With r2SCAN on HSE06 geometries, we obtain for the Al-vacancy pair (Al_C–V_C) in carbon (C) (Fd-3m, No. 227) (charge -2, spin 1/2, about C2h symmetry, nucleus: C with 4 C at 1.53 to 1.55 Å, 2.45 Å from the atom with the most spin, mean of 4 alike) (remark: in a test radical the isotropic part was over 25% off the all-electron value) an isotropic HFCC for ¹³C of 8.27 MHz and a b(¹³C) (where A∥ = a + 2b) of 1.91 MHz.
Calculations on Rh substituting for Si (Rh_Si) in 4H-silicon carbide (4H polytype, charge -2, spin 3/2, on the hexagonal site of Si, about C3v symmetry, nucleus: C with 3 Si at 1.82 Å and 1 Rh at 2.07 Å, 2.07 Å from the atom with the most spin, mean of 3 alike) with PBEsol on HSE06 geometries yield an isotropic HFCC for ¹³C of 2.24 MHz, a b(¹³C) (where A∥ = a + 2b) of 4.39 MHz and a Voronoi spin population of the atom of 0.201 electrons.